DFT results

amorphous GaZnO_x (Ga/Zn = 5/1), Zn atom (bonded to 5 O; 3.65 Å from the defect) at an O vacancy with one H 2.1 Å away (charge -1; as H on metal; the missing O was bonded to 3 Ga; the metals nearest to the vacant site are Ga at 1.5 Å, Ga at 1.7 Å, Ga at 2.5 Å, Ga at 3.5 Å and Zn at 3.5 Å) by DFT-r2SCAN (remark: such values missed their lab check; a learned potential made the glass; metals trap two of the electrons; the sign means little, as η is near 1) -> quadrupole coupling C_Q of ⁶⁷Zn -20.9 MHz, field-gradient asymmetry η 0.90
ZrSiO4 (I41/amd), N on O's site, net spin 0 μB at charge +5 and 1 μB at charge +4, in a metastable form at charge +4 by DD-r²SCAN (remark: it has rearranged away from the named sites; the same atoms are lower as another defect; an unsure charge correction) -> transition level above valence band (+5/+4) 2.65 eV, transition level below conduction band (+5/+4) 5.03 eV
zinc-blende ZnS(110), with one H2S for each top Zn, a third of them split into SH and H, C atom (in C2H5Zn; bonded to 3 H and C) of the adsorbed product of the step S-H* + ZnEt2 → S-ZnEt* + C2H6, coverage 0.82 per nm² by PBEsol ΔSCF on r²SCAN+rVV10 geometries (remark: its lab check passed, but had no case like this; the surface is metastable, as it has a lower form; the product may have lower forms) -> core-level C 1s binding energy (from the vacuum level of the adsorbate-free surface, calibrated to one measured line) 288.82 eV
hexagonal La₂O₃, nearest-neighbor Hᵢ–Y(La) pair, charge -1, Cs symmetry, local vibrational mode: the 4th highest of 4, mostly of atoms other than the defect's H by DFT-r2SCAN (remark: may lie within the host's longitudinal optical band) -> share of the mode's kinetic energy (on an O 2.58 Å from the defect's H) 0.20, share of the mode's kinetic energy (on an O 2.56 Å from the defect's H, the highest in share of 4 such) 0.12, share of the mode's kinetic energy (on an O 2.56 Å from the defect's H, the 2nd highest in share of 4 such) 0.11, share of the mode's kinetic energy (on an O 2.61 Å from the defect's H) 0.09, share of the mode's kinetic energy (on an O 2.56 Å from the defect's H, the 3rd highest in share of 4 such) 0.08, share of the mode's kinetic energy (on an O 2.56 Å from the defect's H, the 4th highest in share of 4 such) 0.08